Computed values

Crystal  System  Method  r_Ti–Br (bond formed during the reaction) [Å]  MBO of the Ti–Br bond that forms in the reaction
first-order saddle point on the gas-phase ligand-exchange pathway from MoO$_2$Br$_2$ + TiCl$_4$ to MoO$_2$BrCl + TiBrCl$_3$  reaction step 2 of 2 on the singlet potential energy surface  ωB97X-D3(BJ)  2.37  0.97